Calculated properties

Compound & Space group & Theory & Energy of mixing from LiBaBi and LiBaSb in the P4/nmm structure [meV/atom] \\
\hline
BiBa$_{4}$Li$_{4}$Sb$_{3}$ & I4mm & PBEsol & 1.014 \\